Formula; Symmetry; System; Theory; Result; observed
Mg1 Se2; Pnnm, orthorhombic; (201) face; r²SCAN; E_surf 0.49 J m-2; -
O2 Rb1 Y1; P63/mmc, hexagonal; -; r²SCAN; net magnetic moment μ 0.00 μB/atom; -
Ac1 H1 K1 N1 O1; R3m, rhombohedral; -; r²SCAN; E_f -1.53 eV atom⁻¹; -
Hf4 K1 N7 Zr2; R-3m, rhombohedral; -; r²SCAN; cell volume per atom 12.7 Å^3/atom; -
Bi1 O4 Sc1; P2/c, monoclinic; -; r2SCAN+rVV10; bulk modulus B_0 138 GPa; -
Ca1 Mo1 O4; Pbcn, orthorhombic; -; r²SCAN; "ρ 4.11 g/cm3; decomposition energy (negative if stable) 34 meV per atom; cohesive energy E_c 5.90 eV atom⁻¹"; Ca1 Mo1 O4 (I41/a): density 4.35 g/cm³
cubic SrTiO3; Pm-3m; -; HSE06; E_f -3.27 eV atom⁻¹; formation enthalpy -398.9 kcal/mol
Pd1 Ru1 Sb1 Te3; Pm, monoclinic; (001) face; r2SCAN+rVV10; E_surf 0.79 J m-2; -
Gd3YO6; R-3; -; r2SCAN+U ΔSCF, scaled to measurement; predicted lowest Ce³⁺ 4f → 5d excitation energy 3.16 eV; -
O7 Tl2 W2; P21/c, monoclinic; -; r²SCAN; "ε_∞ 5.04; lowest zone-centre optical mode frequency 16 cm-1; maximum zone-center phonon frequency with LO-TO splitting 920 cm-1"; -
defect chalcopyrite CdAl2Te4; -; -; r2SCAN+rVV10; "ρ 4.96 g/cm3; decomposition energy (negative if stable) -25 meV per atom; cohesive energy E_c 3.23 eV atom⁻¹"; density 5.1 g/cm³ (defect chalcopyrite (uncertain))
Ni1 Pd5; P4/mmm, tetragonal; (103) face; r²SCAN; workfunction 5.03 eV; -